Simulation summary

| Crystal | Space group | Case | Functional | Remark | Result |
|---|---|---|---|---|---|
| Zr2Se | P63/mmc | - | DFT (LDA) | without LO-TO splitting | highest zone-center phonon frequency 254 cm⁻¹ |
| rhombohedral MgCN2 | R-3m | at 8 GPa | DFT-PBEsol | without LO-TO splitting | highest zone-center phonon frequency 2205 cm⁻¹ |
| MoAl2Cu | Pmmm | on the lattice of MoPt2Cu | DFT-HSE06 | - | density of states within about 0.2 eV of the Fermi level 0.416 states/eV per atom; mean Fermi velocity 5.831 10⁵ m/s |
| orthorhombic intermetallic WRuCoNi | Pmmm | +3% biaxial strain in the (001) plane | DFT-r2SCAN | - | lowest optical phonon at the zone centre (negative if imaginary) 109.3 cm⁻¹ |